HfS2 (P-3m1) with 5.56% Cl substitution for S (1.7×10²¹ cm⁻³), layered crystal in bulk form, neutral dopant superlattice, r2SCAN+rVV10 cell parameters of the undoped host, SOC excluded by HSE06 on r2SCAN+rVV10 geometries (remark: this method missed its lab check) → optical effective mass along c (undoped host with as many electrons in rigid bands) 8.72 m_e, optical effective mass perpendicular to c (undoped host with as many electrons in rigid bands) 0.466 m_e
substitutionally Ga-doped w-CdS (P6₃mc), Ga_Cd at 2.78% site fraction of the Cd sublattice, 5.5×10²⁰ cm⁻³, ordered doping with neutral centers, lattice parameters constrained to undoped r2SCAN+rVV10 values, excluding spin-orbit coupling by r²SCAN (remark: the same calculation in HSE06 missed its lab check) → optical effective mass along c (undoped host with as many electrons in rigid bands) 0.354 m_e, optical effective mass perpendicular to c (undoped host with as many electrons in rigid bands) 0.387 m_e
rutile-phase GeO2 (space group P42/mnm) with 2.08% of the O atoms replaced by H (1.5×10²¹ cm⁻³), periodically repeated neutral dopants, lattice constants fixed at the undoped r2SCAN values, no SOC by r²SCAN (remark: the same calculation in HSE06 missed its lab check) → optical effective mass along c (undoped host with as many electrons in rigid bands) 0.430 m_e, optical effective mass perpendicular to c (undoped host with as many electrons in rigid bands) 0.530 m_e